Relaxed structures from a DFT study of interstitial Na at the 90° Shockley partial in Si (Fd-3m)

They can include metastable forms and reference structures, such as a clean host or a free molecule. Learned potentials proposed many of the starting structures, and made any amorphous part.

The defect in the dipole's cell (NaSi576, charge +1), relaxed in r2SCAN:
577
Lattice="18.8602 -18.9094 0.0129 21.0645 18.9094 -0.0214 0 0 15.3992" pbc="T T T"
Si 19.65 -16.148 0.018
Si 21.837 -15.347 0.019
Si 15.078 -12.985 0.015
Si 21.742 -12.99 0.014
Si 17.299 -12.196 0.016
Si 23.926 -12.162 0.013
Si 10.549 -9.865 0.016
Si 17.262 -9.833 0.013
Si 23.896 -9.821 0.01
Si 19.486 -9.051 0.013
Si 19.512 -6.691 0.014
Si 26.119 -6.703 0.004
Si 8.26 -5.886 0.009
Si 15.067 -5.895 0.006
Si 21.738 -5.903 0.013
Si 28.332 -5.936 0.028
Si 28.373 -3.592 0.039
Si 15.163 -3.529 0.005
Si 21.83 -3.544 0.017
Si 3.684 -2.759 0.018
Si 17.436 -2.755 0.006
Si 24.059 -2.754 0.017
Si 17.735 -0.405 0.014
Si 1.098 0.399 0.032
Si 19.973 0.4 -0.003
Si 20.258 2.749 0.008
Si 34.026 2.735 0.024
Si 7.344 2.789 0.001
Si 13.745 2.896 0.017
Si 29.334 3.423 0.045
Si 22.507 3.544 0.008
Si 15.954 3.607 0.008
Si 36.24 3.563 0.006
Si 29.364 5.823 0.02
Si 16.016 5.942 0.011
Si 22.617 5.902 0.005
Si 31.609 6.642 -0.001
Si 18.226 6.713 0.003
Si 24.862 6.676 0.008
Si 24.893 9.043 0.003
Si 11.642 9.06 -0.007
Si 18.248 9.059 0.004
Si 13.848 9.822 0.027
Si 20.457 9.849 -0.002
Si 27.129 9.824 0.014
Si 20.425 12.204 -0.005
Si 27.104 12.2 0
Si 16.02 12.936 -0.013
Si 22.634 12.993 -0.006
Si 22.541 15.352 -0.009
Si 18.106 16.135 -0.014
Si 3.361 -0.399 0.081
Si 7.635 0.426 0.07
Si 13.826 12.154 0.063
Si 30.588 -2.855 0.168
Si 13.349 0.614 0.263
Si 31.143 -0.613 0.66
Si 11.137 0.616 1.254
Si 33.34 -0.608 1.666
Si 11.718 -3.424 1.805
Si 10.581 2.867 1.76
Si 16.335 -16.141 1.941
Si 18.535 -15.341 1.943
Si 18.428 -12.985 1.938
Si 25.027 -12.96 1.923
Si 13.9 -12.251 1.938
Si 20.635 -12.196 1.937
Si 13.893 -9.859 1.93
Si 20.597 -9.841 1.934
Si 27.186 -9.821 1.909
Si 16.132 -9.06 1.94
Si 29.403 -9.098 1.928
Si 9.43 -9.042 1.942
Si 22.805 -9.043 1.936
Si 29.397 -6.778 1.936
Si 16.162 -6.684 1.942
Si 22.829 -6.693 1.935
Si 9.435 -6.638 1.929
Si 18.408 -5.906 1.94
Si 25.044 -5.912 1.929
Si 11.685 -5.824 1.869
Si 25.13 -3.56 1.933
Si 4.837 -3.538 1.947
Si 18.507 -3.543 1.944
Si 33.744 -2.897 1.93
Si 20.755 -2.75 1.938
Si 14.053 -2.7 1.908
Si 21.034 -0.399 1.919
Si 27.61 -0.433 1.896
Si 23.303 0.393 1.875
Si 37.73 0.408 1.918
Si 23.617 2.741 1.922
Si 4.083 2.76 1.933
Si 16.966 2.757 1.938
Si 32.733 3.396 1.936
Si 19.192 3.548 1.935
Si 25.911 3.492 1.921
Si 6.233 3.607 1.905
Si 12.714 3.73 1.922
Si 32.723 5.809 1.922
Si 19.297 5.903 1.929
Si 25.988 5.867 1.923
Si 12.736 6.038 1.932
Si 14.95 6.739 1.936
Si 21.522 6.697 1.929
Si 8.344 6.766 1.863
Si 28.268 9.025 1.937
Si 14.954 9.066 1.948
Si 21.556 9.057 1.926
Si 17.153 9.848 1.929
Si 23.782 9.843 1.926
Si 17.12 12.191 1.927
Si 23.758 12.208 1.922
Si 19.312 12.988 1.921
Si 25.981 13.004 1.925
Si 19.214 15.338 1.912
Si 21.401 16.142 1.913
Si 21.097 18.501 1.926
Si 31.59 -6.013 2.024
Si 27.347 -2.788 1.965
Si 7.06 -2.708 1.955
Si 14.528 -0.372 2.01
Si 4.493 0.414 1.998
Si 16.745 0.403 1.962
Si 30.386 2.646 2.032
Si 28.251 6.624 1.959
Si 31.57 -3.689 2.098
Si 6.802 -0.341 2.106
Si 29.811 0.34 2.321
Si 11.235 -0.343 3.461
Si 34.26 0.344 3.666
Si 9.472 3.683 3.695
Si 26.088 -9.071 3.841
Si 12.775 -9.03 3.846
Si 12.79 -6.63 3.824
Si 10.658 -2.649 3.753
Si 24.29 -0.405 3.828
Si 36.575 -0.416 3.779
Si 1.124 0.407 3.839
Si 26.51 0.37 3.784
Si 33.993 2.71 3.825
Si 13.686 2.783 3.828
Si 22.521 3.542 3.848
Si 36.218 3.536 3.834
Si 22.628 5.905 3.849
Si 9.452 6.007 3.765
Si 24.876 6.681 3.846
Si 18.238 9.038 3.849
Si 24.911 9.057 3.846
Si 20.416 12.193 3.846
Si 27.148 12.247 3.846
Si 22.623 12.982 3.844
Si 22.522 15.338 3.838
Si 18.112 16.146 3.834
Si 19.658 -16.145 3.866
Si 21.842 -15.341 3.869
Si 15.069 -13.007 3.857
Si 21.739 -12.991 3.862
Si 17.293 -12.211 3.86
Si 23.93 -12.194 3.858
Si 10.547 -9.868 3.863
Si 23.89 -9.851 3.856
Si 17.262 -9.846 3.859
Si 19.487 -9.059 3.858
Si 19.517 -6.7 3.858
Si 26.089 -6.744 3.852
Si 28.304 -6.042 3.857
Si 15.05 -5.868 3.864
Si 21.741 -5.905 3.858
Si 8.323 -5.806 3.863
Si 28.324 -3.736 3.868
Si 21.84 -3.55 3.855
Si 34.822 -3.615 3.874
Si 15.121 -3.491 3.871
Si 8.312 -3.391 3.853
Si 3.659 -2.769 3.862
Si 24.067 -2.759 3.852
Si 17.412 -2.74 3.869
Si 3.35 -0.408 3.866
Si 17.717 -0.391 3.925
Si 13.43 0.426 3.901
Si 19.988 0.4 3.877
Si 26.985 2.698 3.88
Si 20.27 2.751 3.857
Si 7.299 2.891 3.856
Si 15.902 3.555 3.858
Si 29.357 5.821 3.916
Si 15.993 5.907 3.86
Si 31.607 6.639 3.854
Si 18.208 6.689 3.853
Si 11.643 6.773 3.853
Si 11.638 9.092 3.86
Si 13.856 9.815 3.879
Si 20.446 9.837 3.851
Si 27.151 9.854 3.855
Si 13.841 12.138 3.911
Si 16.019 12.953 3.86
Si 30.457 -2.871 4.031
Si 29.323 3.422 3.979
Si 7.711 0.602 4.122
Si 29.907 -0.619 4.535
Si 9.912 0.607 5.124
Si 27.692 -0.615 5.528
Si 10.448 2.851 5.628
Si 11.707 -3.435 5.739
Si 33.413 -0.432 5.687
Si 37.729 0.401 5.685
Si 8.359 6.747 5.715
Si 21.127 18.51 5.732
Si 16.313 -16.151 5.781
Si 18.52 -15.353 5.789
Si 18.418 -12.994 5.788
Si 25.026 -12.945 5.796
Si 13.944 -12.202 5.781
Si 20.627 -12.206 5.787
Si 20.587 -9.851 5.786
Si 13.915 -9.827 5.769
Si 27.193 -9.829 5.761
Si 22.795 -9.06 5.78
Si 29.398 -9.067 5.796
Si 9.429 -9.049 5.79
Si 16.15 -9.045 5.781
Si 16.177 -6.679 5.778
Si 22.812 -6.714 5.783
Si 29.394 -6.745 5.803
Si 9.433 -6.648 5.785
Si 31.599 -6.004 5.844
Si 18.421 -5.904 5.781
Si 25.022 -5.945 5.777
Si 11.679 -5.832 5.763
Si 4.822 -3.555 5.778
Si 25.08 -3.61 5.78
Si 18.523 -3.546 5.779
Si 27.29 -2.896 5.769
Si 33.7 -2.794 5.77
Si 7.03 -2.712 5.769
Si 14.013 -2.694 5.819
Si 20.771 -2.75 5.779
Si 21.059 -0.401 5.792
Si 4.329 0.408 5.819
Si 16.584 0.41 5.847
Si 23.299 0.404 5.775
Si 4.086 2.772 5.781
Si 16.953 2.751 5.786
Si 23.599 2.753 5.783
Si 19.187 3.542 5.778
Si 25.874 3.525 5.784
Si 32.861 3.519 5.777
Si 6.242 3.63 5.8
Si 12.66 3.585 5.755
Si 12.704 5.929 5.763
Si 19.295 5.901 5.778
Si 25.973 5.891 5.782
Si 32.787 5.89 5.771
Si 14.916 6.695 5.786
Si 21.523 6.688 5.775
Si 28.23 6.659 5.812
Si 14.937 9.035 5.8
Si 21.556 9.048 5.773
Si 28.259 9.045 5.788
Si 17.145 9.813 5.775
Si 23.782 9.832 5.772
Si 17.125 12.154 5.767
Si 23.753 12.196 5.767
Si 19.308 12.986 5.769
Si 25.974 12.99 5.769
Si 19.219 15.343 5.761
Si 21.409 16.145 5.763
Si 31.576 -3.681 5.9
Si 6.535 -0.376 5.881
Si 14.262 -0.333 5.948
Si 30.639 2.686 5.888
Si 31.236 0.381 6.172
Si 9.818 -0.374 7.309
Si 26.773 0.328 7.543
Si 34.593 0.425 7.497
Si 10.408 -2.682 7.596
Si 24.446 -0.413 7.643
Si 36.773 -0.408 7.642
Si 9.468 3.675 7.587
Si 9.443 5.997 7.641
Si 19.651 -16.148 7.714
Si 21.838 -15.346 7.717
Si 15.08 -12.985 7.711
Si 21.742 -12.99 7.712
Si 17.301 -12.195 7.714
Si 23.927 -12.161 7.712
Si 10.55 -9.865 7.716
Si 17.263 -9.832 7.711
Si 23.898 -9.82 7.708
Si 12.785 -9.052 7.696
Si 19.488 -9.05 7.71
Si 26.106 -9.039 7.686
Si 12.812 -6.666 7.674
Si 19.514 -6.69 7.711
Si 26.123 -6.699 7.701
Si 8.26 -5.886 7.709
Si 15.067 -5.895 7.705
Si 21.741 -5.902 7.708
Si 28.336 -5.932 7.721
Si 28.381 -3.585 7.728
Si 34.813 -3.647 7.655
Si 8.186 -3.512 7.698
Si 15.163 -3.529 7.704
Si 21.837 -3.544 7.707
Si 3.685 -2.759 7.717
Si 17.436 -2.755 7.705
Si 24.068 -2.753 7.696
Si 17.734 -0.405 7.713
Si 1.1 0.4 7.721
Si 19.971 0.4 7.695
Si 20.258 2.749 7.707
Si 27.025 2.689 7.671
Si 34.03 2.735 7.7
Si 7.344 2.789 7.7
Si 13.745 2.896 7.717
Si 22.508 3.544 7.707
Si 15.954 3.607 7.708
Si 36.243 3.563 7.698
Si 29.365 5.824 7.725
Si 16.016 5.942 7.711
Si 22.617 5.903 7.705
Si 31.61 6.643 7.698
Si 11.647 6.739 7.684
Si 18.226 6.713 7.705
Si 24.862 6.676 7.708
Si 24.893 9.043 7.703
Si 11.642 9.061 7.692
Si 18.248 9.059 7.706
Si 13.848 9.822 7.726
Si 20.457 9.849 7.698
Si 27.129 9.825 7.714
Si 20.425 12.204 7.694
Si 27.104 12.201 7.7
Si 16.022 12.929 7.684
Si 22.634 12.993 7.693
Si 22.542 15.352 7.689
Si 18.108 16.134 7.685
Si 3.361 -0.399 7.776
Si 7.635 0.426 7.77
Si 29.335 3.424 7.751
Si 13.825 12.154 7.755
Si 30.597 -2.843 7.857
Si 13.349 0.614 7.964
Si 31.177 -0.601 8.363
Si 11.137 0.617 8.955
Si 33.479 -0.57 9.24
Si 11.718 -3.425 9.505
Si 10.58 2.868 9.46
Si 16.338 -16.135 9.636
Si 18.538 -15.339 9.64
Si 18.429 -12.983 9.636
Si 25.025 -12.962 9.622
Si 13.902 -12.253 9.636
Si 20.635 -12.197 9.635
Si 13.893 -9.86 9.628
Si 20.595 -9.841 9.632
Si 27.183 -9.823 9.607
Si 16.132 -9.061 9.638
Si 29.401 -9.1 9.627
Si 9.431 -9.044 9.642
Si 22.802 -9.045 9.634
Si 29.391 -6.78 9.632
Si 16.163 -6.684 9.641
Si 22.824 -6.696 9.632
Si 9.435 -6.639 9.63
Si 18.409 -5.907 9.637
Si 25.039 -5.918 9.625
Si 11.686 -5.824 9.569
Si 25.108 -3.565 9.622
Si 4.837 -3.537 9.647
Si 18.509 -3.543 9.641
Si 33.747 -2.913 9.592
Si 20.759 -2.751 9.63
Si 27.32 -2.794 9.64
Si 14.054 -2.7 9.608
Si 21.036 -0.4 9.613
Si 27.605 -0.442 9.589
Si 23.306 0.391 9.561
Si 37.742 0.416 9.598
Si 23.617 2.739 9.62
Si 4.081 2.759 9.632
Si 16.966 2.757 9.637
Si 32.738 3.382 9.626
Si 19.192 3.548 9.634
Si 25.912 3.488 9.617
Si 6.231 3.606 9.604
Si 12.713 3.731 9.622
Si 32.725 5.801 9.618
Si 19.297 5.903 9.63
Si 25.988 5.865 9.622
Si 12.736 6.038 9.632
Si 14.95 6.74 9.636
Si 21.521 6.697 9.629
Si 8.343 6.764 9.562
Si 28.268 9.025 9.638
Si 14.955 9.067 9.647
Si 21.556 9.057 9.626
Si 23.781 9.844 9.625
Si 17.153 9.851 9.63
Si 17.119 12.195 9.627
Si 23.757 12.209 9.622
Si 19.313 12.988 9.62
Si 25.981 13.006 9.625
Si 19.218 15.338 9.609
Si 21.404 16.143 9.611
Si 21.105 18.504 9.616
Si 31.59 -6.028 9.724
Si 7.06 -2.708 9.655
Si 14.528 -0.372 9.71
Si 4.487 0.413 9.698
Si 16.745 0.403 9.662
Si 30.387 2.632 9.738
Si 28.251 6.625 9.661
Si 31.53 -3.706 9.798
Si 6.799 -0.341 9.806
Si 29.806 0.318 10.039
Si 11.235 -0.342 11.161
Na 32.197 -1.32 11.372
Si 34.371 0.396 11.365
Si 9.471 3.683 11.395
Si 26.075 -9.092 11.541
Si 12.776 -9.032 11.546
Si 12.79 -6.632 11.524
Si 24.059 -2.761 11.55
Si 10.659 -2.649 11.453
Si 24.276 -0.407 11.521
Si 36.637 -0.411 11.482
Si 1.115 0.406 11.543
Si 26.491 0.373 11.469
Si 34.01 2.74 11.525
Si 13.686 2.783 11.528
Si 22.521 3.54 11.546
Si 36.235 3.552 11.533
Si 22.628 5.904 11.548
Si 9.451 6.008 11.465
Si 24.875 6.681 11.544
Si 18.238 9.04 11.55
Si 24.911 9.057 11.545
Si 20.416 12.194 11.546
Si 27.148 12.249 11.545
Si 22.623 12.984 11.544
Si 22.523 15.341 11.538
Si 18.118 16.146 11.533
Si 19.654 -16.146 11.567
Si 21.838 -15.344 11.569
Si 15.075 -12.996 11.556
Si 21.734 -12.996 11.562
Si 17.298 -12.206 11.56
Si 23.925 -12.203 11.557
Si 10.548 -9.874 11.562
Si 23.877 -9.864 11.556
Si 17.264 -9.843 11.558
Si 19.488 -9.058 11.558
Si 26.061 -6.771 11.553
Si 19.515 -6.7 11.557
Si 28.275 -6.092 11.56
Si 15.051 -5.869 11.564
Si 21.738 -5.906 11.557
Si 8.323 -5.806 11.563
Si 28.174 -3.796 11.568
Si 21.834 -3.551 11.553
Si 34.819 -3.596 11.571
Si 15.123 -3.492 11.57
Si 8.312 -3.391 11.553
Si 3.659 -2.768 11.562
Si 17.415 -2.742 11.567
Si 3.344 -0.407 11.568
Si 17.719 -0.392 11.622
Si 13.431 0.426 11.601
Si 19.99 0.398 11.573
Si 20.27 2.749 11.556
Si 26.982 2.697 11.579
Si 7.299 2.892 11.556
Si 15.902 3.555 11.558
Si 29.357 5.817 11.615
Si 15.993 5.907 11.56
Si 31.61 6.63 11.553
Si 18.208 6.69 11.553
Si 11.643 6.774 11.553
Si 11.638 9.094 11.56
Si 13.857 9.815 11.58
Si 20.446 9.838 11.551
Si 27.151 9.856 11.554
Si 13.843 12.138 11.614
Si 16.017 12.965 11.56
Si 29.323 3.417 11.679
Si 30.286 -3 11.776
Si 7.709 0.602 11.822
Si 29.774 -0.656 12.291
Si 9.911 0.607 12.823
Si 27.596 -0.623 13.255
Si 10.448 2.851 13.328
Si 11.708 -3.435 13.438
Si 37.728 0.409 13.413
Si 8.359 6.746 13.415
Si 21.124 18.511 13.445
Si 16.311 -16.145 13.487
Si 18.52 -15.352 13.492
Si 18.418 -12.994 13.489
Si 25.025 -12.946 13.496
Si 13.943 -12.205 13.482
Si 20.626 -12.208 13.488
Si 20.583 -9.854 13.487
Si 13.914 -9.829 13.47
Si 27.192 -9.831 13.462
Si 9.429 -9.05 13.488
Si 22.79 -9.066 13.482
Si 29.399 -9.067 13.497
Si 16.149 -9.047 13.481
Si 16.176 -6.68 13.478
Si 22.801 -6.721 13.485
Si 29.394 -6.744 13.509
Si 9.434 -6.649 13.484
Si 25.01 -5.956 13.481
Si 31.604 -6.005 13.548
Si 18.42 -5.905 13.482
Si 11.68 -5.833 13.462
Si 4.821 -3.554 13.478
Si 25.039 -3.621 13.493
Si 18.524 -3.547 13.48
Si 27.24 -2.912 13.498
Si 20.772 -2.751 13.481
Si 33.714 -2.774 13.496
Si 7.029 -2.711 13.469
Si 14.014 -2.695 13.518
Si 21.056 -0.402 13.492
Si 33.507 -0.363 13.465
Si 4.326 0.407 13.52
Si 16.586 0.409 13.546
Si 23.294 0.404 13.474
Si 4.085 2.771 13.481
Si 16.954 2.751 13.485
Si 23.596 2.753 13.482
Si 19.188 3.541 13.477
Si 25.87 3.526 13.483
Si 32.861 3.505 13.487
Si 6.241 3.629 13.5
Si 12.66 3.585 13.454
Si 12.704 5.93 13.463
Si 19.295 5.9 13.477
Si 25.972 5.891 13.48
Si 32.786 5.88 13.474
Si 14.916 6.696 13.485
Si 21.523 6.688 13.474
Si 28.229 6.659 13.509
Si 14.938 9.035 13.501
Si 21.556 9.048 13.473
Si 28.259 9.045 13.486
Si 17.144 9.819 13.474
Si 23.782 9.832 13.471
Si 17.122 12.162 13.469
Si 23.753 12.197 13.466
Si 19.308 12.987 13.47
Si 25.974 12.99 13.469
Si 19.22 15.344 13.464
Si 21.409 16.146 13.465
Si 31.569 -3.679 13.609
Si 6.533 -0.376 13.582
Si 14.264 -0.333 13.647
Si 30.635 2.665 13.583
Si 31.232 0.348 13.862
Si 9.818 -0.374 15.007
Si 10.408 -2.683 15.295
Si 26.74 0.339 15.272
Si 9.468 3.675 15.287
Si 9.443 5.997 15.342
Si 12.784 -9.052 15.397
Si 26.104 -9.042 15.387
Si 12.812 -6.667 15.374
Si 34.81 -3.638 15.391
Si 8.186 -3.513 15.396
Si 24.425 -0.412 15.351
Si 36.754 -0.408 15.366
Si 34.56 0.411 15.365
Si 27.019 2.696 15.371
Si 11.647 6.739 15.383
